Calculated properties

* a-GaZnO (Ga:Zn = 2:1), Ga atom (bonded to 4 O; 3.30 Å from the defect) at an O vacancy with one H 3.4 Å away (charge +1; as H on metal; the missing O was bonded to 2 Ga and 1 Zn; the metals nearest to the vacant site are Ga at 1.7 Å, Ga at 2.0 Å, Zn at 2.1 Å, Ga at 3.3 Å and Zn at 3.4 Å): DFT (r2SCAN) (remark: not checked against measurements; a learned potential made the glass; without the cell's charged background, about 0.2 eV higher per unit of positive charge; with the core hole its sign may differ) initial-state chemical shift of the Ga 1s binding energy from its mean in the defect-free film 0.43 eV, Ga 1s binding energy shift in the initial-state approximation, relative to the same atom without the defect 0.65 eV
* hydroxylated monoclinic ZrO2(-111), with 2.3 terminal OH, 2.3 bridging OH and 2.3 H2O per nm², reaction O-H* + Si2Cl6 → O-Si(SiCl3)Cl2* + HCl (first ligand exchange; SiCl3 = trichlorosilyl), 1.33 nm² cell: RPBE//r²SCAN+rVV10 (remark: not checked against measurements) ΔE_ads of the pre-reaction complex (negative when bound) 0.36 eV, reaction energy from separated reactants to separated products at the most favorable site found 0.59 eV
* aqueous reaction H2O + H16Ge10 (SMILES [GeH2]1[GeH]2[GeH2][GeH]3[GeH2][GeH]1[GeH2][GeH]([GeH2]2)[GeH2]3) → H18Ge10O (SMILES [OH][GeH2][GeH]1[GeH2][GeH]2[GeH2][GeH2][GeH2][GeH]([GeH2]1)[GeH2]2), 1 mol dm⁻³ in pure water, undissociated forms, no explicit solvent: ωB97M-V/SMD//B3LYP-D4 (remark: checked against only a few measurements) reaction Gibbs energy ΔrG at 25 °C 48.0 kJ/mol, electronic reaction energy 24.8 kJ/mol
* the third transition state in the aqueous cleavage of the Si-N bond of Si(NH2)3-NHSiH3 (a cluster model of silicon nitride) by water (helped by H3PO4), 3 further explicit waters, etchant at 1 mol/L, associative path; at this point: H transfer: B3LYP-D4/C-PCM length of the Si–N bond to the leaving group 1.804 angstrom, imaginary-mode frequency νi (magnitude) 982 cm⁻¹
* clean 4H-SiC(11-20) surface, C atom (in C5H7O2; bonded to 3 H and C; one of 2 alike) of reacted acetylacetone (enol) (split into C5H7O2 (on C and Si) and H (on C)), adsorbate coverage of 0.93 per nm²: r²SCAN ΔSCF on r²SCAN+rVV10 geometries (remark: other products may be lower) EB(C 1s) (adsorbate-free surface E_vac = 0, calibrated to one experimental line) 289.94 eV, C 1s CLS relative to the substrate component 2.13 eV, initial-state component of the C 1s binding energy shift with respect to the substrate line 0.25 eV, final-state (screening) contribution to the C 1s binding energy shift from the substrate line 1.88 eV
* O_i in a-Ga2O3, site-averaged value: DD-PBE0 + transition-state theory with r²SCAN prefactors (remark: a learned potential made the glass; not checked against measurements; it may sooner change its charge at most sites; a lower hop is often missed) log10 Γ for the lowest-barrier hop of the O–O bond onto a different pair of O, Γ in s⁻¹, q = 0, 100 °C -8.3, log10 Γ for the lowest-barrier hop of the O–O bond onto a different pair of O, Γ in s⁻¹, q = 0, 250 °C -2.1, log10 Γ for the lowest-barrier hop of the O–O bond onto a different pair of O, Γ in s⁻¹, q = 0, 400 °C 1.3
* third transition state in the aqueous cleavage of the Si-H bond of SiH(SiH3)(OH)-H (a cluster model of silicon) by OH⁻, 3 further explicit waters, etchant at 1 mol/L, associative path; at this point: H transfer: ωB97M-V/SMD//B3LYP-D4 intrinsic atomic orbital (IAO) charge on the Si center 1.23 e, intrinsic atomic orbital (IAO) charge of the departing hydrogen -0.40 e
* ZrSiO4 (space group I41/amd), Sr on Zr's site: hybrid DFT (HSE06) (remark: a further charge may be stable) most positive stable charge state 0.00 e, lowest stable net charge -2 e